First-principles data

r²SCAN on HSE06 geometries run on α-Al2O3, C-Zr pair (C_Al–Zr_Al), charge -1, spin 1/2, about C1 symmetry (remark: this charge is never the stable one) finished: net spin magnetization summed over all Al sites = 0.02 electrons, net spin magnetization summed over all C sites = 0.68 electrons, net spin magnetization summed over all O sites = 0.21 electrons, net spin magnetization summed over all Zr sites = 0.09 electrons